First-principles data

DFT (r2SCAN) run on Mg3MnAu4 (space group P4/mmm) finished: Mn 3d orbital occupancy per atom = 5.5, Mn 3d-band center vs. E_F (occupied states) = -3.51 eV, Au 5d orbital occupancy per atom = 9.8, Au 5d-band center vs. E_F (occupied states) = -5.10 eV
r²SCAN+rVV10 run on Rb3K4AgCl8 (space group C2/m) finished: Rb 4p orbital occupancy per atom = 6.0, DOS-weighted average of E − E_VBM over occupied Rb 4p states = -9.09 eV, K 3p orbital occupancy per atom = 6.0, DOS-weighted average of E − E_VBM over occupied K 3p states = -11.89 eV, Ag 4d orbital occupancy per atom = 10, DOS-weighted average of E − E_VBM over occupied Ag 4d states = -1.29 eV
r²SCAN+rVV10 run on Ba2Eu2Sb2O (space group I4/mmm) finished: Sb 5s orbital occupancy per atom = 1.6, Sb 5s-band center vs. E_F (occupied states) = -9.04 eV, Sb 5p orbital occupancy per atom = 4.4, Sb 5p-band center vs. E_F (occupied states) = -2.21 eV, O 2p orbital occupancy per atom = 4.9, O 2p-band center vs. E_F (occupied states) = -4.32 eV
DFT (r2SCAN) run on La2 Mg1 Sn8 (space group P4/mmm, tetragonal) finished: La 5d orbital occupancy per atom = 2.4, La 5d-band center vs. E_F (occupied states) = -2.85 eV, La 4f orbital occupancy per atom = 0.2, La 4f-band center vs. E_F (occupied states) = -1.26 eV, Sn 5s orbital occupancy per atom = 1.6, Sn 5s-band center vs. E_F (occupied states) = -6.97 eV
r²SCAN+rVV10 run on Tl3Sc3USe8 (space group R-3m) finished: Tl 6s orbital occupancy per atom = 1.9, DOS-weighted average of E − E_VBM over occupied Tl 6s states = -4.94 eV, Tl 6p orbital occupancy per atom = 0.9, Sc 3d orbital occupancy per atom = 1.6, U 6d orbital occupancy per atom = 2.4, U 5f orbital occupancy per atom = 2.9
r²SCAN+rVV10 run on Br8 Ge1 In3 Tl3 (space group R3̄m, rhombohedral) finished: Tl 6s orbital occupancy per atom = 2.0, DOS-weighted average of E − E_VBM over occupied Tl 6s states = -4.36 eV, Tl 6p orbital occupancy per atom = 0.8, In 5s orbital occupancy per atom = 1.9, DOS-weighted average of E − E_VBM over occupied In 5s states = -2.59 eV, In 5p orbital occupancy per atom = 0.8
DFT (r2SCAN) run on Co1 Rh2 Sr2 (space group Immm, orthorhombic) finished: Co 3d orbital occupancy per atom = 7.6, Co 3d-band center vs. E_F (occupied states) = -2.58 eV, Rh 4d orbital occupancy per atom = 8.7, Rh 4d-band center vs. E_F (occupied states) = -2.00 eV
DFT (r2SCAN) run on Cu2 Sb1 Sc5 (space group I4/mcm, tetragonal) finished: Sb 5p orbital occupancy per atom = 4.1, Sb 5p-band center vs. E_F (occupied states) = -3.35 eV
DFT (r2SCAN) run on Er2 Ho1 Li3 Se6 (space group C2/m, monoclinic) finished: Ho 5d orbital occupancy per atom = 1.8, Er 5d orbital occupancy per atom = 1.8, Se 4p orbital occupancy per atom = 4.9, DOS-weighted average of E − E_VBM over occupied Se 4p states = -1.92 eV
DFT (r2SCAN) run on In1 La4 Y1 (space group P2₁/m, monoclinic) finished: In 5s orbital occupancy per atom = 1.2, In 5s-band center vs. E_F (occupied states) = -5.35 eV, In 5p orbital occupancy per atom = 2.2, In 5p-band center vs. E_F (occupied states) = -1.42 eV
DFT (r2SCAN) run on Pt12 Rh3 V1 (space group P4/mmm, tetragonal) finished: V 3d orbital occupancy per atom = 3.7, V 3d-band center vs. E_F (occupied states) = -2.31 eV, Rh 4d orbital occupancy per atom = 8.2, Rh 4d-band center vs. E_F (occupied states) = -2.56 eV, Pt 5d orbital occupancy per atom = 8.9, Pt 5d-band center vs. E_F (occupied states) = -3.72 eV
DFT (r2SCAN) run on Cr3 Ru1 (space group P4/mmm, tetragonal) finished: Cr 3d orbital occupancy per atom = 5.0, Cr 3d-band center vs. E_F (occupied states) = -2.75 eV, Ru 4d orbital occupancy per atom = 7.3, Ru 4d-band center vs. E_F (occupied states) = -3.19 eV